* monoclinic Na3AlF6 (P21/c, no. 14), neutral fluorine-site vacancy (site 1 of 3), 40-atom host supercell, chemical potentials taken from the elemental phases: HSE06 (remark: doubtful: it includes the strain energy of another functional's geometry) defect formation energy 6.91 eV
* La3Pd4 (R-3), neutral O interstitial, 28-atom cell, Pd-rich: MACE-MPA-0 (machine-learned potential) defect formation energy -3.61 eV
* triclinic ZrSn3SSe7 (P1, no. 1), neutral selenium-on-tin antisite (site 1 of 3), 24-atom host supercell, chemical potentials taken from the elemental phases: r2SCAN+D3(BJ) defect formation energy 1.99 eV
* orthorhombic Zn7Se6Te (Imm2, no. 44), neutral selenium-site vacancy (site 2 of 3), 28-atom host supercell, chemical potentials taken from the elemental phases: MACE-MPA-0 (machine-learned potential) defect formation energy 3.57 eV
* tetragonal Ca2YCu2 (P4/mbm, no. 127), neutral oxygen at an interstitial site, 30-atom host supercell, chemical potentials taken from the elemental phases: vdW-DF-C09 (remark: doubtful: it includes the strain energy of another functional's geometry) defect formation energy -6.42 eV
* orthorhombic CaAu (Cmcm, no. 63), neutral gold-site vacancy, supercell of 24 atoms, under gold-rich conditions: PBEsol defect formation energy 1.47 eV
* Mg4Rh2Ag3 (P-3m1), neutral Ag-on-Rh antisite, 36-atom cell, from the pure elements: optB88-vdW (remark: doubtful: it includes the strain energy of another functional's geometry) defect formation energy 0.72 eV
* PdNb2Se6 (C2/m), neutral Se vacancy (site 3 of 3), 27-atom cell, from the pure elements: HSE06 (remark: doubtful: it includes the strain energy of another functional's geometry) defect formation energy 1.69 eV